{"compound": "m-HfO2", "system": "Cu at the Hf position, charge -2, spin 1/2, about C1 symmetry, nucleus: Hf with 7 O at 1.99 to 2.27 Å, 3.73 Å from the atom with the most spin", "method": "PBEsol on HSE06 geometries", "remark": "hardly checked against measurements for such a metal; the isotropic part lacks core polarization", "isotropic component of the ¹⁷⁷Hf hyperfine tensor [MHz]": 8.35, "¹⁷⁷Hf dipolar HFC A_dip (A∥ = A_iso + 2A_dip) [MHz]": 1.00}